Computed values

- K2PdSi5S12 in P4/nbm: r²SCAN shear modulus 7 GPa, Young's modulus 18 GPa
- HfRe in Pm-3m: r²SCAN density 17.45 g/cm³, energy above competing phases 20 meV/atom, cohesive energy 7.29 eV/atom, states at Fermi level 0.66 per eV per atom
- Y2Fe9Al8 in R-3m: r²SCAN net magnetic moment 0.94 μB/atom
- LaV3O9 in P21/m: G0W0 with spin-orbit coupling calculated band gap 4.68 eV
- Ti2VN3 in P63/mmc: r²SCAN (remark: the magnetic order is undecided) largest atomic moment 0.51 μB, magnetisation 0.00 T, size of the spin polarisation at Fermi level 0.00 %, lead of parallel spins over the best other order -2 meV per magnetic atom
- double perovskite Ba2CoMoO6: r2SCAN+U overpotential of oxygen evolution 0.53 V, free energy of the step from OH to O 1.66 eV, free energy of adsorbed OH 0.05 eV, distance from 1.6 eV of the free energy of the step from OH to O 0.06 eV
- Ca8Gd15AuO32 in C2/m: HSE volume 16.4 Å³/atom
- Sm2Mg2NiCuBi4 in P3m1: HSE06+D3 density 8.02 g/cm³, energy above competing phases 133 meV/atom
- Rb2BeGeTe2Se2 in C2/c: HSE calculated band gap 1.94 eV
- Cd15Zn16AlPTe31 in P1: HSEsol net magnetic moment 0.00 μB/atom
- (110)-oriented Ga(SO4)F surface in C2/c: r2SCAN+rVV10 (remark: about 1.2 eV less on a face of like energy) semilocal ionisation energy 10.38 eV, semilocal electron affinity 5.04 eV
- Mg3Be8Al6Ge2N16 in C2/m: r²SCAN bulk modulus 185 GPa
- In6Sb2As3P in P1: r2SCAN+rVV10 density 5.55 g/cm³, energy above competing phases 18 meV/atom, cohesive energy 3.14 eV/atom
- Pd6PtAu2Cd9 in Cmmm: r²SCAN density 11.92 g/cm³, energy above competing phases 11 meV/atom, cohesive energy 2.99 eV/atom, states at Fermi level 0.30 per eV per atom
- Ba3SnSi2O8 in P-3m1: r²SCAN density 5.32 g/cm³, cohesive energy 5.80 eV/atom
- Bi2CoO3(SO4) in Pbcm: r2SCAN+U+rVV10 density 6.90 g/cm³, energy above competing phases 2 meV/atom